{"formula": "AgZn₂AlS₄", "sg": "I4̄2m, no. 121", "xc": "GGA-PBEsol", "formation energy from the elements [eV/atom]": -0.8}
{"formula": "Ag₄SnSb", "sg": "P4/mmm, no. 123", "xc": "DFT-LDA", "N(E) within ~0.2 eV of EF [states/eV per atom]": 0.354}
{"formula": "Y2In", "sg": "P63/mmc", "case": "+2.4% uniaxial strain along [1-100]", "xc": "HSE06 hybrid DFT", "remark": "without LO-TO splitting", "highest phonon wavenumber at q = 0 (without LO–TO splitting) [1/cm]": 168}
{"formula": "BeZnS₂", "sg": "R3m, no. 160", "case": "biaxial ε∥ = +0.8%, (0001) plane", "xc": "HSE06 hybrid DFT", "calculated Eg (direct) [eV]": 4.487}
{"formula": "Fe₂Co", "sg": "I4/mmm, no. 139", "case": "external pressure of 4 GPa", "xc": "r2SCAN meta-GGA", "remark": "without LO-TO splitting", "highest phonon wavenumber at q = 0 (without LO–TO splitting) [1/cm]": 338}
{"formula": "MgYInSiO₆", "sg": "R3, no. 146", "xc": "r2SCAN meta-GGA", "effective mass of electrons [m_0]": 0.40}
{"formula": "B₄P₂AsSb", "sg": "P3m1, no. 156", "xc": "LMBJ", "harmonic average of the effective mass of holes over crystal directions [m_0]": 0.329}
{"formula": "Ag₄Hg", "sg": "Immm, no. 71", "xc": "PET-MAD-S 1.6 (machine-learned potential)", "polycrystalline shear modulus in the Voigt-Reuss-Hill approximation [GPa]": 22.39, "Young's modulus E in the Hill approximation [GPa]": 61.57, "Hill-averaged Poisson ratio": 0.375, "longitudinal sound speed in the polycrystalline material [km s⁻¹]": 3.121, "aggregate shear-wave velocity VS [km s⁻¹]": 1.396, "ΘD (elastic) [K]": 178.0}
{"formula": "ordered W₀.₇₅Mo₀.₂₅S₁.₂₅Se₀.₇₅", "sg": "P3m1, no. 156", "case": "ε_[112̄0] = -0.8%, uniaxial", "xc": "HSE06+D3(BJ)", "calculated Eg (direct) [eV]": 1.782, "strain energy [meV per atom]": 0.904, "uniaxial stress (tension positive) [GPa]": -2.095}
{"formula": "LiIrSe₂", "sg": "R3̄m, no. 166", "xc": "r²SCAN+D3(BJ)", "remark": "without LO-TO splitting", "highest phonon wavenumber at q = 0 (without LO–TO splitting) [1/cm]": 212}
{"formula": "Ti₃SiGe₄", "sg": "Amm2, no. 38", "case": "at the lattice parameters of Sn₃SiGe₄", "xc": "r2SCAN meta-GGA", "softest optical mode frequency at q = 0 (negative if unstable) [1/cm]": -94.97}
{"formula": "K₃ClBr₂", "sg": "P3̄m1, no. 164", "xc": "WC", "calculated band-gap energy [eV]": 4.4}